First-principles data

r²SCAN+rVV10 run on TiNiTe₂ in Pmna, no. 53 finished: principal component of the electric field gradient at the nickel site = -1.45 ×10²¹ V/m², quadrupole asymmetry parameter for nickel = 0.82, abs(C_Q) for Ni = 5.69 MHz, highest nuclear quadrupole resonance frequency of nickel = 3.15 MHz, principal component of the electric field gradient at the titanium site = 4.00 ×10²¹ V/m², quadrupole asymmetry parameter for titanium = 0.23
r²SCAN run on Sn₂Sr₃N₂ in I4/mmm, no. 139 finished: N(E_F) with SOC = 0.32 per eV per atom
r²SCAN+rVV10 run on PdMn₂Te₆ in P3̄1m, no. 162 finished: absolute local spin moment on Mn including SOC = 3.66 μB, total spin magnetic moment with spin-orbit coupling = 6.34 μB per formula unit
r²SCAN run on YAlSn2 in P4/mmm finished: N(E_F) with SOC = 0.40 per eV per atom